Pr<sub>5</sub>C<sub>2</sub>Cl<sub>9</sub> (P-1) by r2SCAN+rVV10 => crystallographic density D<sub>x</sub> 4.57 g cm⁻³, energy relative to competing phases -11 meV per atom